We ran DD-PBE0 on HSE06 geometries on the iron-fluorine pair (Fe_Ga–F_i) in wurtzite gallium mononitride (charge -1, spin 5/2, about Cs symmetry, nucleus: Ga with 4 N at 1.90 to 1.96 Å, 3.2 Å from the atom with the most spin, mean of 2 alike) and found that its e²qQ/h for ⁶⁹Ga is -9.82 MHz and its Voronoi spin population of the atom is 0.008 electrons.